formula	case	theory	remark	result
gaseous YH	name: yttrium monohydride	binary-encounter-Bethe (BEB) theory on G0W0 levels//ωB97X-D3(BJ)	not checked against measurements	total electron impact ionisation cross-section at 8 eV 1.35 Å²; total electron impact ionisation cross-section at 10 eV 2.62 Å²; total electron impact ionisation cross-section at 12 eV 3.93 Å²; total electron impact ionisation cross-section at 15 eV 5.37 Å²; total electron impact ionisation cross-section at 20 eV 6.75 Å²; total electron impact ionisation cross-section at 30 eV 7.68 Å²
CHCCHCO adsorbate on Rh(100)	-	r²SCAN+rVV10//rev-vdW-DF2	the same calculation in rev-vdW-DF2 missed its lab check	adsorption energy E_ads (negative = bound) -5.01 eV; E_form (ref. CH4(g), H2O(g), H2(g)) 4.48 eV